First-principles data

Ru2BaP2 (space group I4/mmm) / PBE / energy of formation -0.96 eV/atom